Calculated properties

DFT-HSE06 gives Ag2HgSiOTe2Se in Cm a formation energy referenced to the Cm phases of Ag2HgSiOTe3 and Ag2HgSiOSe3 of -1.061 meV atom⁻¹.